Benchmark for Sc2Se3 (Fddd)

### Cohesive energy
| source | value | notes |
|---|---|---|
| r2SCAN+rVV10 | 5.28 eV/atom | calculated |
| r²SCAN | 5.1 eV/atom | calculated |
| diffusion Monte Carlo on cohesion (with LDA's fixed nodes) | 4.99 eV/atom | calculated |
| expt. | 4.91 eV per atom | heats of formation |

### Band gap
| source | value | notes |
|---|---|---|
| HISS | 1.87 eV | calculated |
| r2SCAN+D3(BJ) | 0.98 eV | calculated |
| DD-r2SCANH with spin-orbit coupling | 1.39 eV | calculated |
| r2SCANh | 1.52 eV | calculated |
| GGA-PBEsol | 0.39 eV | calculated |
| GLLB-SC | 1.71 eV | calculated |
| r²SCAN | 0.98 eV | calculated |
| SG4 | 0.35 eV | calculated |
| HSE06 | 1.46 eV | calculated |
| GW (G0W0 from r2SCAN) | 2.03 eV | calculated |
| HSE12s | 1.57 eV | calculated |
| DD-RSH-CAM with spin-orbit coupling | 1.56 eV | calculated |
| N12 | 0.59 eV | calculated |
| LDA | 0.49 eV | calculated |
| expt. | 2.13 eV | - |

### Density
| source | value | notes |
|---|---|---|
| r2SCAN+rVV10 | 4.55 g/cm³ | calculated |
| r²SCAN | 4.48 g/cm³ | calculated |
| HSE06 | 4.48 g/cm³ | calculated |
| r2SCANh | 4.48 g/cm³ | calculated |
| GGA-PBEsol | 4.678 g/cm³ | calculated |
| expt. | 4.55 g/cm³ | Sc2S3 type, orthorhombic, 298 K |